Calculated properties

When ordered Sn0.5Ge0.25Si0.25 (R3m) is calculated with r2SCAN+D3(BJ) (remark: doubtful: it includes the strain energy of another functional's geometry), the ΔHf is 0.1 eV per atom. We ran SevenNet-0 (machine-learned potential) on ordered Si0.5Ge0.5O2 (I4_1md) and found that its ΔHf is -2.1 eV per atom. We ran LDA on BeGePAs (R3m) (remark: doubtful: it includes the strain energy of another functional's geometry) and found that its ΔHf is -0.1 eV per atom. When GaAl2P3 (Imm2) is calculated with PET-OMAD-S (machine-learned potential), the ΔHf is -0.5 eV per atom. We ran GGA-PBEsol on CoNiSi (Pnma) and found that its ΔHf is -0.6 eV per atom. We ran GGA-PBE on CdZn2O3 (Cm) and found that its ΔHf is -1.3 eV per atom. When Hf3O8 (Cmmm) is calculated with GGA-PBEsol (remark: doubtful: it includes the strain energy of another functional's geometry), the ΔHf is -2.5 eV per atom. We ran LDA on Zr2IrAuSn2 (R3m) and found that its ΔHf is -0.7 eV per atom. When SrAg2Si2 (I4/mmm) is calculated with GGA-PBEsol (remark: doubtful: it includes the strain energy of another functional's geometry), the ΔHf is -0.4 eV per atom. When PtNiAl2 (Pmn2_1) is calculated with PBE+rVV10L (remark: doubtful: it includes the strain energy of another functional's geometry), the ΔHf is -0.7 eV per atom. We ran GGA-PBEsol on ordered SrZr0.5Ti0.5O3 (I4/m) (remark: doubtful: it includes the strain energy of another functional's geometry) and found that its ΔHf is -3.3 eV per atom. We ran PET-OMat-S (machine-learned potential) on Al3Ga3As4Sb2 (Cm) and found that its ΔHf is -0.3 eV per atom.